Sc3In2Al3N8 (P3m1), neutral In vacancy (site 1 of 2), 48-atom cell
functional: r2SCAN meta-GGA
net μ_spin per cell: 2.998 μ_B
highest spin magnetic moment among all atomic sites: 0.749 μ_B

monazite-type lanthanum vanadate, substitutional indium on the vanadium site, 1 in every 4 substituted
functional: DFT (PBEsol)
net μ_spin per cell: 2 μ_B
highest spin magnetic moment among all atomic sites: 0.774 μ_B

Al5GaN6 (P3m1), substitutional carbon on the nitrogen site (site 5 of 6), dopant: C, 5.56%
functional: DFT (PBEsol)
remark: doubtful: the moment doesn't fit the electron count, so bands are partly filled on this k-mesh
net μ_spin per cell: 0.750 μ_B
highest spin magnetic moment among all atomic sites: 0.210 μ_B

GeI2 (germanium diiodide) (P6_3mc), substitutional gallium on the germanium site, 1 in every 8 substituted
functional: rVV10
remark: doubtful: the moment doesn't fit the electron count, so bands are partly filled on this k-mesh
net μ_spin per cell: 0.556 μ_B
highest spin magnetic moment among all atomic sites: 0.144 μ_B